DFT results

| formula | space group | system | method | remark | computed VBM–CBM gap [eV] | observed |
|---|---|---|---|---|---|---|
| Pd2In3 | P-3m1 | - | r2SCAN meta-GGA | - | 0.00 | - |
| TaW$_2$Ga | P4/mmm, #123 | on the lattice of TaV2Ga | WC | - | 0.00 | - |
| Al2AsSb | P-4m2 | -2.4% biaxial strain in the (001) plane | r2SCAN meta-GGA | - | 1.05 | - |
| GaAlTe$_2$ | P$\bar{6}$m2, #187 | - | DFT-LDA | - | 0.29 | - |
| In7P3As3Sb | R3m | - | HISS+SOC | - | 0.00 | - |
| alumina | Cmc2$_1$, #36 | - | DFT (PBEsol) | - | 4.16 | Al2O3 (hR10, R-3c): band gap = 8.7 eV (ceramic, >99% purity) |
| wurtzite AlN | P63mc | -1.2% biaxial strain in the (10-10) plane | DFT (PBEsol) | - | 4.19 | unstrained AlN (wurtzite, P63mc): band gap = 6.2 eV (298 K) |
| WFe3 | Pm-3m | - | PBEsol+DMFT | - | 0.00 | - |
| ZnPt$_2$In | Pmm2, #25 | on the lattice of MgPt2In | HSE06 hybrid DFT | - | 0.00 | - |
| Sc$_2$AsPO$_6$ | R3m, #160 | - | r2SCAN+D3(BJ) | - | 3.97 | - |
| cubic spinel germanium nitride | - | - | B1WC | - | 3.35 | - |
| Rb2KTcO4 | I-4 | - | HSE06 hybrid DFT | - | 2.25 | - |
| GaAlPAs | R3m | - | HSE06 hybrid DFT | - | 2.12 | - |
| VTaNb | I4mm, #107 | - | LDA (VWN) | - | 0.00 | - |
| BaCdO$_2$ | P3$_1$21, #152 | - | PBEsol0 | - | 3.73 | - |
| HfPtGe | Pnma, #62 | - | r2SCAN meta-GGA | - | 0.00 | - |
| Ca3AlO | Pm-3m | on the lattice of Ca3InO | HSE06 hybrid DFT | - | 0.00 | - |
| Rb3AgI4 | Cmmm | - | SOGGA11-X | - | 5.11 | - |
| La$_2$CrMoO$_8$ | C2, #5 | +1% uniaxial strain along [001] | r2SCAN meta-GGA | - | 0.68 | - |
| Rb$_2$InH$_5$ | I4mm, #107 | - | HSE06 hybrid DFT | - | 2.56 | - |
| HfZrPtTe$_6$ | Cm, #8 | - | optB88-vdW | doubtful: the gap is so narrow that the bands may be crossed or inverted | 0.07 | - |
| BaCrNiAs2 | I-4m2 | at 4 GPa | optPBE-vdW | - | 0.00 | - |
| Zr$_4$AlN$_3$ | Pm$\bar{3}$m, #221 | - | HSE06 hybrid DFT | - | 0.00 | - |
| Sr$_2$CaPbTe$_4$ | P2/m, #10 | - | GW (G₀W₀@r2SCAN) | - | 3.03 | - |